Simulation summary

Q: What does DFT (r2SCAN) give for CrTi2VN4 in I-4m2?
A: The magnetic moment is 0.0 μB/atom.

Task: estimate the the study of adsorption in HSE06 (starting from r²SCAN+rVV10's structures) result for the (101) facet of sodium hafnium telluride Na<sub>2</sub>HfTe<sub>3</sub> in C2/c.
Answer: adsorption energy of CO by HSE06 -0.69 eV

Q: What does G₀W₀@r²SCAN (with r²SCAN's spin-orbit coupling added) give for Al2 Ba2 Be1 O12 Si3 in R3?
A: The calculated least direct gap by G0W0 with spin-orbit coupling is 7.53 eV and the calculated excess of the least direct gap over the band gap by G0W0 with spin-orbit coupling is 0.05 eV.

Task: estimate the DFT (r2SCAN) result for Ba2 S2 Se2 Zr1 in Pnma.
Answer: formation energy -2.1 eV/atom

Task: estimate the rev-vdW-DF2 result for rhombohedral arsenic(III) telluride.
Answer: step in the vacuum level across a free layer 0.00 eV

Task: estimate the r²SCAN+rVV10 result for the (001) facet of intermetallic HfPd<sub>2</sub>Hg in P4/nmm.
Answer: surface energy 0.9 J/m2

Task: estimate the DFT (r2SCAN) result for Mg1 Se1 Te2 Zn2 in P3m1.
Answer: volume 28 Å³/atom

Q: What does HSE06+D3 give for the bismuth scandium molybdenum selenide Bi<sub>3</sub>Sc<sub>3</sub>Mo<sub>2</sub>Se<sub>13</sub> in P312?
A: The magnetic moment is 0.0 μB/atom.

Q: What does DFT (r2SCAN) give for the (100) facet of B5 Ba10 Cu1 N12 in P4<sub>2</sub>/mnm?
A: The surface energy is 0.7 J/m2.

Task: estimate the DFT (r2SCAN) result for the (001) facet of ordered RhIn<sub>0.5</sub>Al<sub>0.5</sub> in P4/mmm (remark: on (001), next to Rh).
Answer: energy of H2's fragments side by side in r2SCAN -0.39 eV

Task: estimate the DFT (r2SCAN) result for the (111) facet of strontium orthostannate in Pbam.
Answer: adsorption energy of whole H2 in r2SCAN -0.11 eV

Task: estimate the phonons alone in r²SCAN, at 300 K result for the hafnium tantalum carbide HfTaC<sub>2</sub> in R-3m.
Answer: mean free path of electrons at 300 K in r2SCAN 6.4 nm